| Crystal | Symmetry | System | Theory | Remark | Result |
|---|---|---|---|---|---|
| RuNiSi2 | P21 | - | PBEsol | doubtful | G_Hill 103.7 GPa; Young's modulus (Voigt–Reuss–Hill average) 270.8 GPa; Poisson's ratio νH in the Hill approximation 0.305; polycrystalline longitudinal sound velocity 7.030 km s⁻¹; transverse acoustic velocity vT in polycrystalline form 3.720 km s⁻¹; Debye temperature (elastic) 541.4 K |
| PtCo2NiSi8 | C2/m | - | r²SCAN | - | DOS near EF (about ±0.4 eV) 0.185 states/eV per atom |
| SnHfO₄ | #82 | - | PBE | - | average electron effective mass 1.02 m_e |
| Y3ScIn4Al4N12 | P3m1 | - | PET-MAD-S 1.6 (machine-learned potential) | - | formation energy -1.01 eV atom⁻¹ |
| NbZrSrBaO₆ | #99 | biaxially strained by +2.4% in the (100) plane | PET-OMAD-S (machine-learned potential) | - | average volume per atom 14.3 Å³/atom |
| ordered Cd₀.₈Zn₀.₂S₀.₆Se₀.₄ | #160 | biaxially strained by +0.8% in the (0001) plane | MACE-MPA-0 (machine-learned potential) | - | strain energy per atom 0.855 meV per atom; average in-plane stress (tensile positive) 0.640 GPa |
| ordered Sc₀.₅In₀.₂₅Al₀.₂₅N | #160 | biaxially strained by +1.5% in the (0001) plane, cell otherwise fixed | PBEsol | - | average electron effective mass 0.44 m_e |
| AuAlTe2 | P-3m1 | - | PBEsol | - | formation energy -0.09 eV atom⁻¹ |